DFT results

Fe₂TeSO₈F₂ [C2], neutral oxygen interstitial, periodic cell with 28 atoms; DFT-PBEsol; largest shift of a host atom 1.112 Å
FeNiB2 [Amm2], neutral B vacancy (site 1 of 2), 24-atom cell; DFT-PBEsol; largest shift of a host atom 0.080 Å
TaScB₄ [Pmmm], neutral hydrogen interstitial defect, periodic cell with 24 atoms; DFT-PBEsol; largest shift of a host atom 0.042 Å
Ge₃C [P6₃mc], neutral germanium vacancy (next to 1 C), periodic cell with 32 atoms; DFT-PBEsol; largest shift of a host atom 0.527 Å
tetragonal PbTiO3 [P4mm], neutral Pb interstitial, 30-atom cell; DFT-PBEsol; largest shift of a host atom 1.020 Å
InCu₂ScO₄ [P2/m], neutral oxygen interstitial, periodic cell with 32 atoms; DFT-PBE; largest shift of a host atom 0.373 Å
Ge₇C [C2/m], neutral germanium vacancy (site 1 of 5), periodic cell with 32 atoms; DFT-PBEsol; largest shift of a host atom 0.701 Å
PbSi₃O₈ [C2], neutral fluorine interstitial defect, periodic cell with 24 atoms; DFT-PBEsol; largest shift of a host atom 0.868 Å
ordered Sn₀.₂Si₀.₈C [R3m], neutral lithium interstitial defect, periodic cell with 30 atoms; DFT-PBE; largest shift of a host atom 0.092 Å
Pt₃S₂Se₄ [C2/m], neutral sulfur interstitial, periodic cell with 27 atoms; DFT-PBEsol; largest shift of a host atom 0.710 Å
Ni₂B [I4/mcm], neutral boron interstitial, periodic cell with 24 atoms; DFT-PBEsol; largest shift of a host atom 0.399 Å
NbMoTe4 [P-6m2], neutral Te interstitial, 24-atom cell; rVV10; largest shift of a host atom 0.418 Å
6H-SiC, neutral copper interstitial defect, periodic cell with 48 atoms; DFT-PBE; largest shift of a host atom 0.116 Å
Pb2HfTiO6 [P4mm], neutral O vacancy (next to 1 Hf), 30-atom cell; DFT-PBE; largest shift of a host atom 0.552 Å
monoclinic Ag₂CO₃, neutral silver interstitial, periodic cell with 36 atoms; DFT-PBEsol; largest shift of a host atom 1.015 Å
BN [Fmm2], neutral oxygen interstitial defect, periodic cell with 24 atoms; rev-vdW-DF2; largest shift of a host atom 0.242 Å
w-AlN, neutral oxygen interstitial defect, periodic cell with 36 atoms; DFT-PBE; largest shift of a host atom 0.545 Å
Li2SiO3 [Cmc21], neutral O interstitial, 48-atom cell; DFT-r2SCAN; largest shift of a host atom 0.715 Å
MgGeN2 [R-3m], neutral H interstitial, 28-atom cell; DFT-PBE; largest shift of a host atom 0.298 Å
hexagonal TiB₂, neutral hydrogen interstitial defect, periodic cell with 24 atoms; DFT-r2SCAN; largest shift of a host atom 0.035 Å
CsIO₃ [R3m], neutral iodine interstitial, periodic cell with 35 atoms; DFT-r2SCAN; largest shift of a host atom 2.007 Å
ReSTe [I4̄m2], neutral tellurium interstitial, periodic cell with 24 atoms; DFT-PBEsol; largest shift of a host atom 1.331 Å
Ag₂BaO₂ [I4₁/amd], neutral silver interstitial, periodic cell with 30 atoms; DFT-r2SCAN (remark: doubtful: a label or description may not fit the structure that was computed); largest shift of a host atom 2.606 Å
ordered Si₂.₅Ge₀.₅N₄ [Pm], neutral germanium interstitial, periodic cell with 28 atoms; DFT-PBE; largest shift of a host atom 0.244 Å
B2NP [Cm], neutral B vacancy (site 2 of 6), 24-atom cell; DFT-PBEsol; largest shift of a host atom 0.210 Å
AgSrAs [P6₃/mmc], neutral fluorine interstitial defect, periodic cell with 24 atoms; DFT-r2SCAN; largest shift of a host atom 0.744 Å
η-Ru₂Zr₄N, neutral oxygen interstitial defect, periodic cell with 28 atoms; DFT-r2SCAN; largest shift of a host atom 0.045 Å
La2ScAlO6 [R-3], neutral O vacancy, 30-atom cell; DFT-PBE; largest shift of a host atom 0.215 Å
Bi₂Sb₂Se₃Te₃ [Cm], neutral tellurium interstitial, periodic cell with 30 atoms; PBE+D3(BJ); largest shift of a host atom 1.077 Å
Al₅GaN₆ [Cm], neutral hydrogen interstitial defect, periodic cell with 36 atoms; DFT-PBE; largest shift of a host atom 0.500 Å
WTaS₂Se₂ [P3m1], neutral fluorine interstitial defect, periodic cell with 24 atoms; PBE+D3(BJ); largest shift of a host atom 0.122 Å
Al₄Tb [Imma], neutral aluminum vacancy (6-fold site), periodic cell with 30 atoms; DFT-PBEsol; largest shift of a host atom 0.152 Å